Computed values

compound	symmetry	case	method	perpendicular strain ε⊥ along the (001) normal [%]
Y2Sc5GaN8	P4/mmm	-1% biaxial strain in the (001) plane	PBEsol	0.606
LuSi₂TaO₈	I4̄	(001) in-plane biaxial strain of +1.2%	PBE	-1.069